Formula	Space group	Case	Functional	Result	measured
KLiNb2O6	R32	-	GGA-PBE	mean electron effective mass 0.48 m_e	-
La2FeScO6	R-3	-3% uniaxial strain along [0001]	PET-OMat-S (machine-learned potential)	energy relative to the unstrained cell 7.491 meV/atom; uniaxial stress, positive in tension -6.308 GPa	-
WTiO4	Cmmm	+2.4% uniaxial strain along [010]	GGA-PBEsol	lattice constant a 6.640 Å; lattice constant b 7.024 Å; lattice constant c 2.813 Å; density 7.484 g/cm³; mean distance to the nearest neighbour 1.982 Å; shortest distance from W to its first shell of neighbours 1.958 Å	-
TlNbO3	Pbcm	-	HSE06	calculated band gap 4.16 eV	-
TiSiC2	P63mc	-1% biaxial strain in the (0001) plane	GGA-PBE	mean electron effective mass 0.36 m_e	-
cattierite (CoS2)	-	spins ferromagnetic	GGA-PBEsol	density of states within about 0.4 eV of the Fermi level 0.576 states/eV per atom; spin polarisation near the Fermi level 23.21 %; largest spin moment on one atom 0.705 μB	CoS2 (pyrite type, Pa-3): ordered moment = 0.9 μB (for Co, neutron diffraction and NMR)
AgPd2Sb	R-3m	at 4.5 GPa	GGA-PBEsol	density of states within about 0.2 eV of the Fermi level 0.385 states/eV per atom	-
Na3MnIn2	Fd-3m	-	GGA-PBE	largest spin moment on one atom 3.700 μB	-